Computed values

formula; system; functional; remark; result
La2Hf2O7 in non-crystalline form; reaction Hf-O + HF → Hf-F + H-O of one molecule with one Hf-O bond, at one 2.27 Å bond of the attacked HfO6 unit, selected for low transition-state energy, the leaving O bound to 2 Hf and 2 La at 90°, 97° and 171° from the bond; r2SCAN+rVV10; "this method missed its lab check on reaction energies; a learned potential made the glass; other bonds change too; the search is unsure in glasses with a metal; the molecule falls apart with no barrier; the attacked bond doesn't fully break"; reaction energy (from the free gas and the empty glass, negative if favourable) -1.66 eV
thermal ALD of CuAl2 on Al/Cu-terminated θ-CuAl2(101) from Cu(acac)2, then AlCl3, then H2; doses: 10 Pa for 2 s then 100 Pa for 10 s then 100 Pa for 10 s, with 5 s purges, acac: acetylacetonate; a mean-field microkinetic model on RPBE//rev-vdW-DF2 (worse than guessing on published processes); "this model missed its lab check; growth from the precursor alone may be false; the precursor already loosens a ligand as it lands; the model has no sink for the precursor's carbon, so any that stays limits growth; some by-products' volatility is assumed; saturation is unsure, as dense layers rebuild the surface; no growth of CuAl2, with solid C favoured; that may be false, as this functional puts deposition too far uphill"; "net Al growth per cycle (200 °C) -0.0092 atoms/nm²; net Cu growth per cycle (200 °C) 0.0060 atoms/nm²"